{"compound": "aqueous [VO(H2O2)(O2)(H2O)3]⁺", "system": "distorted pentagonal bipyramidal, singlet, ligand bound by 2 O and 1 OH, protonated at O and coordinated O; ligand, in any protonation state: peroxide", "method": "ωB97M-V/SMD//B3LYP-D4 with no outer waters", "HOMO energy [eV]": -9.817, "LUMO energy (may be a diffuse state) [eV]": -0.419, "continuum solvation energy [kJ/mol]": -383.0, "dipole moment (about the center of mass) [D]": 13.87}
{"compound": "aqueous [Mg(OH)2(H2O)4]", "system": "distorted octahedral, singlet", "method": "ωB97M-V/SMD//B3LYP-D4 with no outer waters", "HOMO energy [eV]": -9.790, "LUMO energy (may be a diffuse state) [eV]": 0.581, "continuum solvation energy [kJ/mol]": -164.6, "dipole moment [D]": 8.72}
{"compound": "[Cd(C4H4O6)(H2O)5] in water", "system": "capped trigonal prismatic, singlet, ligand bound by 1 alcohol OH and 1 carboxyl O, protonated at alcohol O and coordinated alcohol O; ligand, in any protonation state: L-tartrate", "method": "ωB97M-V/SMD//B3LYP-D4 with no outer waters", "HOMO energy [eV]": -9.775, "LUMO energy (may be a diffuse state) [eV]": 0.422, "continuum solvation energy [kJ/mol]": -345.7, "dipole moment [D]": 26.69}
{"compound": "[PdCl3(OH)]²⁻ dissolved in water", "system": "S = 0 state in square-planar geometry", "method": "ωB97M-V/SMD//B3LYP-D4 with no outer waters", "HOMO energy [eV]": -8.659, "LUMO energy (may be a diffuse state) [eV]": 0.167, "continuum solvation energy [kJ/mol]": -763.0, "dipole moment (about the center of mass) [D]": 1.93}
{"compound": "aqueous [Bi(C2H3O2)(H2O)6]²⁺ ion", "system": "dodecahedral, singlet, ligand bound by 2 carboxyl O; ligand, in any protonation state: acetate", "method": "ωB97M-V/SMD//B3LYP-D4 with no outer waters", "HOMO energy [eV]": -10.418, "LUMO energy (may be a diffuse state) [eV]": 0.414, "continuum solvation energy [kJ/mol]": -901.6, "dipole moment (about the center of mass) [D]": 10.81}
{"compound": "aqueous-phase [Ru(C2H5O7P2)(OH)(H2O)3]−", "system": "octahedral, doublet, ligand bound by 2 phosphoryl O, protonated at alcohol O and phosphoryl O; ligand, in any protonation state: 1-hydroxyethane-1,1-diphosphonate", "method": "ωB97M-V/SMD//B3LYP-D4 with no outer waters", "HOMO energy [eV]": -8.764, "LUMO energy (may be a diffuse state) [eV]": -0.115, "continuum solvation energy [kJ/mol]": -398.1, "dipole moment (about the center of mass) [D]": 18.46}
{"compound": "[AsO3(OH)]²⁻ dissolved in water", "system": "tetrahedral configuration, multiplicity 1", "method": "ωB97M-V/SMD//B3LYP-D4 with no outer waters", "HOMO energy [eV]": -9.317, "LUMO energy (may be a diffuse state) [eV]": 0.990, "continuum solvation energy [kJ/mol]": -1001.5, "dipole moment (about the center of mass) [D]": 4.78}
{"compound": "[MoO2Cl(OH)2]²⁻ dissolved in water", "system": "trigonal bipyramidal, doublet", "method": "ωB97M-V/SMD//B3LYP-D4 with no outer waters", "HOMO energy [eV]": -7.099, "LUMO energy (may be a diffuse state) [eV]": 0.861, "continuum solvation energy [kJ/mol]": -857.7, "dipole moment (about the center of mass) [D]": 4.29}
{"compound": "[Sn(C2H4O2)(OH)(H2O)2]⁺ in aqueous solution", "system": "distorted seesaw, singlet, ligand bound by 1 carboxyl O, protonated at carboxyl O; ligand, in any protonation state: acetate", "method": "ωB97M-V/SMD//B3LYP-D4 with no outer waters", "HOMO energy [eV]": -9.893, "LUMO energy (may be a diffuse state) [eV]": 0.540, "continuum solvation energy [kJ/mol]": -317.1, "dipole moment (about the center of mass) [D]": 9.78}
{"compound": "aqueous [Ru(C5H7O2)(H2O)4]²⁺ ion", "system": "octahedral, doublet, ligand bound by 2 carbonyl O; ligand, in any protonation state: acetylacetonate", "method": "ωB97M-V/SMD//B3LYP-D4 with no outer waters", "HOMO energy [eV]": -9.321, "LUMO energy (may be a diffuse state) [eV]": -1.329, "continuum solvation energy [kJ/mol]": -864.0, "dipole moment (about the center of mass) [D]": 11.15}
{"compound": "[Ga(HO2)3(H2O)2] in water", "system": "trigonal bipyramidal, singlet, ligand bound by 3 O, protonated at O ×3; ligand, in any protonation state: peroxide", "method": "ωB97M-V/SMD//B3LYP-D4 with no outer waters", "HOMO energy [eV]": -9.852, "LUMO energy (may be a diffuse state) [eV]": 0.637, "continuum solvation energy [kJ/mol]": -133.5, "dipole moment [D]": 4.31}
{"compound": "[WO(C4H4O6)(OH)2(H2O)] in water", "system": "distorted octahedral, singlet, ligand bound by 1 alcohol O and 1 carboxyl O, protonated at alcohol O and carboxyl O; ligand, in any protonation state: L-tartrate", "method": "ωB97M-V/SMD//B3LYP-D4 with no outer waters", "HOMO energy [eV]": -10.450, "LUMO energy (may be a diffuse state) [eV]": -0.091, "continuum solvation energy [kJ/mol]": -171.5, "dipole moment [D]": 14.78}
{"compound": "[Pt(C3H2O4)(H2O)2] in water", "system": "square planar, singlet, ligand bound by 2 carboxyl O; ligand, in any protonation state: malonate", "method": "ωB97M-V/SMD//B3LYP-D4 with no outer waters", "remark": "a structure keeps a stray imaginary mode", "HOMO energy [eV]": -9.637, "LUMO energy (may be a diffuse state) [eV]": 0.557, "continuum solvation energy [kJ/mol]": -187.0, "dipole moment [D]": 17.99}
{"compound": "[Mn(HO2)2(H2O)4] in water", "system": "octahedral, sextet, ligand bound by 2 O, protonated at O ×2; ligand, in any protonation state: peroxide", "method": "ωB97M-V/SMD//B3LYP-D4 with no outer waters", "HOMO energy [eV]": -8.226, "LUMO energy (may be a diffuse state) [eV]": 0.622, "continuum solvation energy [kJ/mol]": -186.2, "dipole moment [D]": 11.96}
{"compound": "aqueous C4H6O5", "system": "singlet, protonated at alcohol O and carboxyl O ×2; ligand, in any protonation state: L-malate", "method": "ωB97M-V/SMD//B3LYP-D4 with no outer waters", "HOMO energy [eV]": -10.602, "LUMO energy (may be a diffuse state) [eV]": 0.840, "continuum solvation energy [kJ/mol]": -75.2, "dipole moment [D]": 5.03}
{"compound": "aqueous [Ga(C5HF6O2)(H2O)4]²⁺ ion", "system": "octahedral, singlet, ligand bound by 2 carbonyl O; ligand, in any protonation state: hexafluoroacetylacetonate", "method": "ωB97M-V/SMD//B3LYP-D4 with no outer waters", "HOMO energy [eV]": -10.233, "LUMO energy (may be a diffuse state) [eV]": -0.945, "continuum solvation energy [kJ/mol]": -982.8, "dipole moment (about the center of mass) [D]": 27.10}
{"compound": "[NiF3(H2O)3] in water", "system": "octahedral, one unpaired electron", "method": "ωB97M-V/SMD//B3LYP-D4 with no outer waters", "HOMO energy [eV]": -11.288, "LUMO energy (may be a diffuse state) [eV]": -2.253, "continuum solvation energy [kJ/mol]": -167.2, "dipole moment [D]": 9.61}
{"compound": "aqueous [Ni(C2H3N3)(H2O)5]²⁺", "system": "octahedral, triplet, ligand bound by 1 ring N, protonated at ring N; ligand, in any protonation state: 1,2,4-triazole", "method": "ωB97M-V/SMD//B3LYP-D4 with no outer waters", "HOMO energy [eV]": -10.583, "LUMO energy (may be a diffuse state) [eV]": 0.437, "continuum solvation energy [kJ/mol]": -812.5, "dipole moment (about the center of mass) [D]": 4.24}
{"compound": "[Ti(C8H5O4)(OH)3(H2O)2] in water", "system": "distorted octahedral, singlet, ligand bound by 1 carboxyl O, protonated at carboxyl O; ligand, in any protonation state: phthalate", "method": "ωB97M-V/SMD//B3LYP-D4 with no outer waters", "HOMO energy [eV]": -9.712, "LUMO energy (may be a diffuse state) [eV]": 0.279, "continuum solvation energy [kJ/mol]": -179.1, "dipole moment [D]": 15.41}
{"compound": "aqueous [SbOCl(OH)4]²⁻", "system": "octahedral, singlet", "method": "ωB97M-V/SMD//B3LYP-D4 with no outer waters", "HOMO energy [eV]": -9.387, "LUMO energy (may be a diffuse state) [eV]": 0.383, "continuum solvation energy [kJ/mol]": -885.4, "dipole moment (about the center of mass) [D]": 0.20}
{"compound": "aqueous C9H8NO⁺", "system": "singlet, protonated at phenolic O and ring N; ligand, in any protonation state: 8-hydroxyquinolinate", "method": "ωB97M-V/SMD//B3LYP-D4 with no outer waters", "HOMO energy [eV]": -8.809, "LUMO energy (may be a diffuse state) [eV]": -0.682, "continuum solvation energy [kJ/mol]": -231.5, "dipole moment (about the center of mass) [D]": 3.48}
{"compound": "aqueous [WO2(C3H3O4)(OH)(H2O)]", "system": "distorted octahedral, singlet, ligand bound by 2 carboxyl O, protonated at carboxyl O; ligand, in any protonation state: malonate", "method": "ωB97M-V/SMD//B3LYP-D4 with no outer waters", "HOMO energy [eV]": -10.873, "LUMO energy (may be a diffuse state) [eV]": 0.551, "continuum solvation energy [kJ/mol]": -172.4, "dipole moment [D]": 15.57}
{"compound": "[Co(C3H4N2)(OH)(H2O)4]⁺ in aqueous solution", "system": "octahedral, quartet, ligand bound by 1 ring N, protonated at ring N; ligand, in any protonation state: pyrazole", "method": "ωB97M-V/SMD//B3LYP-D4 with no outer waters", "HOMO energy [eV]": -9.345, "LUMO energy (may be a diffuse state) [eV]": 0.520, "continuum solvation energy [kJ/mol]": -291.5, "dipole moment (about the center of mass) [D]": 4.74}
{"compound": "aqueous [TiCl2(H2O)4]²⁺ ion", "system": "singlet with an octahedral ligand arrangement", "method": "ωB97M-V/SMD//B3LYP-D4 with no outer waters", "HOMO energy [eV]": -11.559, "LUMO energy (may be a diffuse state) [eV]": -2.320, "continuum solvation energy [kJ/mol]": -993.5, "dipole moment (about the center of mass) [D]": 17.76}
{"compound": "[Zr(C2H5O7P2)(OH)(H2O)4] in water", "system": "dodecahedral, singlet, ligand bound by 3 phosphoryl O, protonated at alcohol O and phosphoryl O; ligand, in any protonation state: 1-hydroxyethane-1,1-diphosphonate", "method": "ωB97M-V/SMD//B3LYP-D4 with no outer waters", "HOMO energy [eV]": -9.632, "LUMO energy (may be a diffuse state) [eV]": 0.539, "continuum solvation energy [kJ/mol]": -305.8, "dipole moment [D]": 20.74}
{"compound": "aqueous [CrCl2(OH)3(H2O)]²⁻", "system": "octahedral, quartet", "method": "ωB97M-V/SMD//B3LYP-D4 with no outer waters", "HOMO energy [eV]": -8.784, "LUMO energy (may be a diffuse state) [eV]": 0.749, "continuum solvation energy [kJ/mol]": -857.7, "dipole moment (about the center of mass) [D]": 6.93}
{"compound": "aqueous [Hg(C2O4)(H2O)3]", "system": "distorted square pyramidal, singlet, ligand bound by 2 carboxyl O; ligand, in any protonation state: oxalate", "method": "ωB97M-V/SMD//B3LYP-D4 with no outer waters", "HOMO energy [eV]": -9.603, "LUMO energy (may be a diffuse state) [eV]": -0.222, "continuum solvation energy [kJ/mol]": -320.5, "dipole moment [D]": 28.09}
{"compound": "aqueous [Zr(C2H4NO2)(OH)3(H2O)]", "system": "distorted octahedral, singlet, ligand bound by 1 amine N and 1 carboxyl O; ligand, in any protonation state: glycinate", "method": "ωB97M-V/SMD//B3LYP-D4 with no outer waters", "HOMO energy [eV]": -10.273, "LUMO energy (may be a diffuse state) [eV]": 0.615, "continuum solvation energy [kJ/mol]": -177.3, "dipole moment [D]": 12.74}
{"compound": "[Ga(NH2OH)2(H2O)4]³⁺(aq)", "system": "octahedral, singlet, ligand bound by 2 O on N, protonated at amine N ×2; ligand, in any protonation state: hydroxylamine", "method": "ωB97M-V/SMD//B3LYP-D4 with no outer waters", "HOMO energy [eV]": -11.424, "LUMO energy (may be a diffuse state) [eV]": 0.182, "continuum solvation energy [kJ/mol]": -1843.9, "dipole moment (about the center of mass) [D]": 9.01}
{"compound": "aqueous [As(HPO4)(OH)2]⁻", "system": "trigonal pyramidal, singlet, ligand bound by 1 phosphoryl O, protonated at phosphoryl O; ligand, in any protonation state: phosphate", "method": "ωB97M-V/SMD//B3LYP-D4 with no outer waters", "HOMO energy [eV]": -10.176, "LUMO energy (may be a diffuse state) [eV]": 1.068, "continuum solvation energy [kJ/mol]": -320.7, "dipole moment (about the center of mass) [D]": 15.01}
{"compound": "aqueous [CeCl(OH)(H2O)6]⁺", "system": "dodecahedral, doublet", "method": "ωB97M-V/SMD//B3LYP-D4 with no outer waters", "HOMO energy [eV]": -8.611, "LUMO energy (may be a diffuse state) [eV]": 0.307, "continuum solvation energy [kJ/mol]": -398.5, "dipole moment (about the center of mass) [D]": 4.77}
{"compound": "aqueous [HfCl2(H2O)5]²⁺ ion", "system": "distorted pentagonal bipyramidal, singlet", "method": "ωB97M-V/SMD//B3LYP-D4 with no outer waters", "HOMO energy [eV]": -10.806, "LUMO energy (may be a diffuse state) [eV]": 0.281, "continuum solvation energy [kJ/mol]": -1034.1, "dipole moment (about the center of mass) [D]": 20.29}